Computed values

RPBE//rev-vdW-DF2 gives the reaction CHCHCCH(O)CH2CH2CC* → CHCHCCH(O)CH2CHCC* + H* on Rh(100) a forward activation barrier from the adsorbed reactant of 1.32 eV.
r2SCAN+rVV10 gives SrHfO3 (perovskite, 8 f.u. cell, 1 Na in place of Sr, 1 F in place of O) (lowest-energy ordering sampled, stress-free Pm structure) (remark: not checked against measurements) an ECN of Na of 6.8, a max. Na displacement from ideal site of 0.14 Å, an average length of the bonds to hafnium of 2.074 Å, a shortest Hf bond length of 2.006 Å, an ECN of Hf of 5.9 and a max. Hf displacement from ideal site of 0.09 Å.
LAK on r2SCAN+rVV10 geometries gives P_Se-substituted γ-InSe (R3m) at an P fraction of 2% on the Se site, 3.4×10²⁰ cm⁻³ (bulk layered, fixed cell of the undoped crystal (r2SCAN+rVV10), periodic neutral dopants, lower-half site (along z) with 3 In nearest neighbors, 3m site, SOC excluded) (remark: not checked against measurements; another form is close in energy, and other methods may prefer it) a Fermi energy below the valence band edge for jellium doping of the pure host to the same hole density of 0.237 eV.
HSE gives the K(i)–Ga(Si) complex in low quartz (silicon(IV) oxide) (charge +1, spin 1/2, about C1 symmetry, nucleus: Si with 4 O at 1.59 to 1.63 Å, 3.89 Å from the atom with the most spin) (remark: HSE06, which gave the structure, may spread the hole too far; the isotropic part lacks core polarization) a ²⁹Si isotropic hf coupling (A_xx + A_yy + A_zz)/3 of 1.76 MHz and an A_dip(²⁹Si) (A∥ = A_iso + 2A_dip) of -0.49 MHz.